Calculated properties

[one-shot HSE06 on r2SCAN+rVV10 orbitals and geometries] free-standing (111) slab of polar orthorhombic (Pca21) ZrO2 with 5 cation layers, polar axis c, with 5 H2O taken up on each face per 46 Å² cell (remark: the same calculation in r2SCAN+rVV10 missed its lab check; includes the effect of the field from its faces' net charge): energy of adsorption on the initially bare film, per H2O (negative when energetically favoured) = -0.873 eV
[PBEsol on r2SCAN+rVV10 geometries] a free-standing (011) film of 8 cation layers cut from polar orthorhombic (Pca21) HfO2, polar axis c, 1×2 cell, with 1 × (F⁻ added on the positive face and O replaced by F on the negative face) per 74 Å² cell (remark: not checked against measurements; includes the effect of the field from its faces' net charge; rough, as the bare film leaves this phase): E(modified film + released H2O) − E(bare film + consumed HF), per pair of charges added to the faces = -0.756 eV
[r2SCAN+rVV10] free-standing (001) slab of polar orthorhombic (Pca21) Hf0.5Zr0.5O2 with 6 cation layers, polar axis c, Hf and Zr in alternate planes, in-plane lattice relaxed, with areas as cut, with 1 × (OH⁻ added on the positive face and H⁺ added on the negative face) per 26 Å² cell (remark: not checked against measurements; rough, as the bare film leaves this phase): E_ads per charge pair put on the faces of the bare film by taking up H2O (negative if favourable) = 0.419 eV